DFT results

According to r2SCAN+rVV10, K2SiTe3 (space group P21/m) has a net magnetic moment μ of 0.00 μB/atom.
At the r2SCAN level, tantalum hydride (TaH) (space group #180) shows a net magnetic moment μ of 0.00 μB/atom.
According to optB86b-vdW, Ca2BrF2 (space group #129) has a net magnetic moment μ of 0.00 μB/atom.
At the HSE06+D3 level, BiSBr (space group #62) shows a net magnetic moment μ of 0.00 μB/atom.
According to r2SCAN, Ti2O3(OH)2·2H2O (space group #2) has a net magnetic moment μ of 0.00 μB/atom.
According to PBE0, NaTiO(PO4) (space group #9) has a net magnetic moment μ of 0.00 μB/atom.
At the r2SCAN level, molybdenum aluminum silicide (MoAlSi) (space group #129) shows a net magnetic moment μ of 0.16 μB/atom.
At the r2SCAN+U level, manganese platinum iodide (MnPtI6) (space group #148) shows a net magnetic moment μ of 0.00 μB/atom.
According to r2SCAN+rVV10, RbSeCN (space group #8) has a net magnetic moment μ of 0.00 μB/atom.
At the r2SCAN+rVV10 level, Ba2PdTe4 (space group Immm) shows a net magnetic moment μ of 0.00 μB/atom.
At the r2SCAN+rVV10 level, Cs2PdClF3 (space group Amm2) shows a net magnetic moment μ of 0.00 μB/atom.
At the r2SCAN+rVV10 level, Hf(CN2)2 (space group Pn-3m) shows a net magnetic moment μ of 0.00 μB/atom.
According to r2SCAN, ThPo2 (space group Pnma) has a net magnetic moment μ of 0.00 μB/atom.
At the r2SCAN+rVV10 level, cesium barium mercury antimonide (Cs2BaHgSb2) (space group #26) shows a net magnetic moment μ of 0.00 μB/atom.
According to r2SCAN, scandium cadmium tin carbide (Sc2Cd6SnC) (space group #160) has a net magnetic moment μ of 0.00 μB/atom.
According to r2SCAN+rVV10, strontium arsenide (Sr2As) (space group #139) has a net magnetic moment μ of 0.00 μB/atom.
At the r2SCAN+rVV10 level, CsCl-type CaTe shows a net magnetic moment μ of 0.00 μB/atom.
At the r2SCAN+rVV10 level, neodymium platinum boride (NdPt4B) (space group #191) (remark: 4f moments left out) shows a net magnetic moment μ of 0.00 μB/atom.
At the HSE06 level, Zn6SiO8 (space group #111) shows a net magnetic moment μ of 0.00 μB/atom.
At the PBEsol level, MgIr2Si (space group Fm-3m) shows a net magnetic moment μ of 0.00 μB/atom.
At the r2SCAN level, GaHf2GeTe2 (space group #115) shows a net magnetic moment μ of 0.00 μB/atom.
At the r2SCAN+rVV10 level, cesium indium aluminum telluride (CsIn3Al2Te8) (space group #12) shows a net magnetic moment μ of 0.00 μB/atom.
According to HSE06+D3, Sb7As5O18 (space group #7) has a net magnetic moment μ of 0.00 μB/atom.
According to r2SCAN+rVV10, hexagonal LaCl3 (space group P63/m) has a net magnetic moment μ of 0.00 μB/atom.
According to r2SCAN+rVV10, CaBr2 (space group P-3m1) has a net magnetic moment μ of 0.00 μB/atom.
At the r2SCAN level, lutetium nickel carbide (Lu2Ni5C3) (space group #127) shows a net magnetic moment μ of 0.00 μB/atom.
At the PBEsol level, TlPaO4 (space group P4/nbm) shows a net magnetic moment μ of 0.00 μB/atom.
At the r2SCAN+rVV10 level, potassium thorium selenide (KTh2Se6) (space group #139) shows a net magnetic moment μ of 0.00 μB/atom.
At the r2SCAN level, Hf3Zr3ReBi2 intermetallic (space group #189) shows a net magnetic moment μ of 0.00 μB/atom.
According to optB86b-vdW, Nb3C2Se2 (space group #166) has a net magnetic moment μ of 0.00 μB/atom.
According to r2SCAN, potassium aluminum titanium oxide (KAlTiO4) (space group #173) has a net magnetic moment μ of 0.00 μB/atom.
According to r2SCAN+rVV10, Y2GeCl2 (space group P-3m1) has a net magnetic moment μ of 0.00 μB/atom.